Calculated properties

We ran vdW-DF3-opt2 on the Nb_Hf defect in ordered Hf0.5Ti0.5Te2 (Imma, No. 74) (substituted fraction x = 1/4) (remark: doubtful: it includes the strain energy of another functional's geometry) and found that its substitution energy is 1.4 eV. We ran r2SCAN+SOC on the Au_Pd defect in intermetallic Mg2YPd (Cmcm, No. 63) (substituted fraction x = 1/6) (remark: doubtful: it includes the strain energy of another functional's geometry) and found that its substitution energy is -0.1 eV. When Sn substituting for Mg (next to 2 Au, 4 Mg and 6 Pt) in Mg6Pt5Au (P2/m) (1 in 12) is calculated with GGA-PBEsol, the substitution energy is 0.8 eV. When the In_Zn defect in intermetallic Ba3Pd4Zn4 (I-42m, No. 121) (substituted fraction x = 1/12) is calculated with HSE, the substitution energy is -0.3 eV. We ran GGA-PBEsol on the Bi_Mg defect in bridgmanite (MgSiO3) (substituted fraction x = 1/8) and found that its substitution energy is 9.1 eV. When the Nb_Ta defect (site 2 of 2) in intermetallic TaZn3 (P6_3/mmc, No. 194) (substituted fraction x = 1/12) is calculated with HSE, the substitution energy is -0.4 eV. We ran r²SCAN on the Hg_Ga defect in intermetallic SrPtGa (P-6m2, No. 187) (substituted fraction x = 1/8) (remark: doubtful) and found that its substitution energy is 0.5 eV. We ran r2SCAN+SOC on the Hg_Al defect in ordered Ga0.5Al0.5Sb (I-42d, No. 122) (substituted fraction x = 1/10) (remark: doubtful: it includes the strain energy of another functional's geometry) and found that its substitution energy is 1.0 eV. When Ge substituting for Sn in HfTaSn2S8 (C2/m) (1 in 4) is calculated with PET-MAD-S 1.6 (machine-learned potential) (remark: doubtful: it includes the strain energy of another functional's geometry), the substitution energy is 0.7 eV. We ran PET-MAD-S 1.6 (machine-learned potential) on the Cs_K defect in intermetallic K2Pt (Fm-3m, No. 225) (substituted fraction x = 1/16) and found that its substitution energy is 0.0 eV. When Rh substituting for Co in ZrIrCo4 (F-43m) (1 in 16) is calculated with GGA-PBEsol, the substitution energy is 0.2 eV. When the Sb_Pt defect in fluorite-type PtIn2 (substituted fraction x = 1/8) is calculated with GGA-PBEsol, the substitution energy is 1.4 eV. We ran r²SCAN on Y substituting for Sn in ilmenite CdSnO3 (R-3) (1 in 8) and found that its substitution energy is -2.3 eV. When the Pb_Ga defect in intermetallic Hf2Mn3Ga (P6_3/mmc, No. 194) (substituted fraction x = 1/6) is calculated with HSE (remark: doubtful: it includes the strain energy of another functional's geometry), the substitution energy is 2.0 eV. We ran SCAN+rVV10 on the Re_Mg defect in wurtzite MgTe (substituted fraction x = 1/24) (remark: doubtful: it includes the strain energy of another functional's geometry) and found that its substitution energy is 6.0 eV. We ran GGA-PBEsol on the Ag_Au defect in intermetallic Mg2YAu2 (I4/mmm, No. 139) (substituted fraction x = 1/10) and found that its substitution energy is 1.0 eV.